compound	symmetry	case	method	remark	result
I-4 Cu2ZnSnSe4(100)/F-43m InP(100) interface	-	-	r2SCAN+rVV10 with HSE06 band edges	-	valence band discontinuity ΔE_v (positive if higher in Cu2ZnSnSe4) 0.521 eV; conduction band discontinuity ΔE_c (positive if higher in Cu2ZnSnSe4) -0.0981 eV
Ti6Ge2C	P-3m1	(10-12) surface	r2SCAN	-	surface energy γ 2.01 J/m^2
P4_2/mnm RuO2(110) on a P-4m2 CdZnTe2(001) [zincblende (100)] substrate	-	-	r2SCAN+rVV10	this method failed a lab check: work of separation	work of separation W_sep 0.921 J/m^2
I4/mmm In(110) on a P6_3/mmc PtSn(10-10) substrate	-	-	r2SCAN+rVV10	-	work of separation W_sep 1.54 J/m^2; minimum atom–atom distance between film and substrate 2.70 Å; contact potential difference Φ(In) − Φ(PtSn) -0.351 eV
Fm-3m Au(111) on a Cmcm AgCuS(001) substrate	-	-	r2SCAN+rVV10	this method failed a lab check: work of separation	work of separation W_sep 1.77 J/m^2
1L-WSeTe/1L-Mo0.5W0.5Se2	-	-	HSE06 with r2SCAN's spin-orbit shift	-	calculated energy gap of Mo0.5W0.5Se2 1.76 eV; calculated energy gap of WSeTe 1.49 eV
Im-3m V(110) on P4/mmm TiAl(101)	-	-	r2SCAN+rVV10	-	work of separation W_sep 4.61 J/m^2; minimum atom–atom distance between film and substrate 2.59 Å; contact potential difference Φ(V) − Φ(TiAl) 0.537 eV
P4/mmm TiAl(110) on Pbam PbZrO3(001), fit 2	-	-	r2SCAN+rVV10	this method failed a lab check: work of separation	work of separation W_sep 1.98 J/m^2
Pmmn CrSBr(001) on a P4mm BaTiO3(110) substrate	-	-	r2SCAN+rVV10	-	work of separation W_sep 0.220 J/m^2; minimum atom–atom distance between film and substrate 3.02 Å; interface dipole barrier -0.0970 eV
RuAl(110)/MgO(001) (rock salt structure) interface	-	-	r2SCAN+rVV10 with HSE06 band edges	-	n-type barrier height 3.31 eV
P2_1/c Sr2B2O5(001) on a Fm-3m CdF2(110) substrate	-	-	r2SCAN+rVV10	-	work of separation W_sep 1.75 J/m^2; minimum atom–atom distance between film and substrate 2.18 Å; interface dipole barrier -0.665 eV
Fm-3m Fe3Si(110) on an Im-3m Fe(110) substrate	-	-	r2SCAN+rVV10	-	work of separation W_sep 5.41 J/m^2; minimum atom–atom distance between film and substrate 2.40 Å; contact potential difference Φ(Fe3Si) − Φ(Fe) -0.233 eV
R-3m RbLuO2(0001) on Pn-3m Cu2O(111)	-	-	r2SCAN+rVV10	-	work of separation W_sep 0.393 J/m^2; minimum atom–atom distance between film and substrate 3.02 Å; interface dipole barrier -2.81 eV
R-3m MoB2(01-12) on an I4_1/a HfGeO4(112) substrate	-	-	r2SCAN+rVV10	-	minimum atom–atom distance between film and substrate 1.45 Å; interface dipole barrier -0.460 eV
P-6m2 TaN(10-10) on F-43m InP(110)	-	-	r2SCAN+rVV10	-	minimum atom–atom distance between film and substrate 2.39 Å; interface dipole barrier 0.386 eV
Im-3m Mo(100) on a P6_3mc GaN(10-10) substrate	-	-	r2SCAN+rVV10	-	minimum atom–atom distance between film and substrate 2.08 Å; interface dipole barrier -0.610 eV